Q: What does HSE give for intermetallic HfZr2Ti3Sn3 in Amm2, no. 38?
A: The calculated electronic band gap is 0.00 eV.

Task: estimate the HSE06+D3 result for a nanosheet of ordered ZrS1.5Se0.5 in Pmn21, no. 31 (4-layer-thick film).
Answer: calculated electronic band gap 1.42 eV

Task: estimate the DFT-LDA result for the (010) surface plane of Cu3AsSe4 in Pmn21, no. 31 (13.4 Å thin film).
Answer: calculated electronic band gap 0.00 eV
When bulk Cu3AsSe4 (I-42m) is measured, the band gap is 0.88 eV (298 K).

Q: What does EV93 give for a nanosheet of PdSe6I2 in P-1, no. 2 (3-layer-thick film)?
A: The calculated electronic band gap is 1.07 eV.

Q: What does HISS give for Ag3Hg2In3Te4Se4 in P2, no. 3?
A: The calculated electronic band gap is 1.01 eV.

Q: What does DFT-LDA give for Zr2GaN in R3m?
A: The calculated electronic band gap is 0.00 eV.

Task: estimate the HSE result for the (001) surface plane of thallium iron bromide (TlFeBr4) in Pnna, no. 52 (15.2 Å thin film) (remark: not the ground state).
Answer: calculated electronic band gap 2.90 eV

Task: estimate the EV93 result for the (100) surface plane of In4AlAs2Sb3 in Imm2, no. 44 (8.9 Å thin film).
Answer: calculated electronic band gap 0.92 eV